Compound & Symmetry & Case & Theory & Remark & Electron affinity (EA) from the DD-RSH-CAM hybrid functional [eV] & Ionisation energy of the most stable surface (DD-RSH-CAM) [eV] & measured \\
\hline
alpha-PbSnF4 & P4/nmm, No. 129 & (001) facet & DD-RSH-CAM, as a correction to r2SCAN+rVV10 & the crystal distorts in a learned potential & 1.55 & 7.04 & - \\
monoclinic HgTeI & C2/m, No. 12 & (100) facet & DD-RSH-CAM, as a correction to r2SCAN+rVV10 & - & 4.13 & 5.70 & - \\
trigonal BiSiTe3 & P-31m, No. 162 & (0001) facet & DD-RSH-CAM, as a correction to r2SCAN+rVV10 & - & 4.03 & 4.98 & - \\
AgBSe2 & I-42d & (110) surface & DD-RSH-CAM, as a correction to r2SCAN+rVV10 & - & 3.03 & 5.79 & - \\
triclinic Li4P2O7 & P-1, No. 2 & (010) facet & DD-RSH-CAM, as a correction to r2SCAN & - & -0.80 & 10.01 & - \\
tetragonal ZnGa2GeN4 & I-42m, No. 121 & (110) facet & DD-RSH-CAM, as a correction to r2SCAN+rVV10 & - & 3.45 & 6.94 & - \\
InSnCl3 & R-3 & (01-12) surface & DD-RSH-CAM, as a correction to r2SCAN+rVV10 & - & 2.23 & 6.32 & - \\
8H-SiC & - & (11-20) facet & DD-RSH-CAM, as a correction to r2SCAN & - & 3.74 & 6.62 & SiC (4H, P63mc): electron affinity = 3.7 eV (approximate); SiC (cubic, F-43m): ionisation energy = 7 eV (photoemission threshold) \\
monoclinic Ga3AlN4 & Pm, No. 6 & (001) facet & DD-RSH-CAM, as a correction to r2SCAN+rVV10 & - & 2.54 & 6.85 & - \\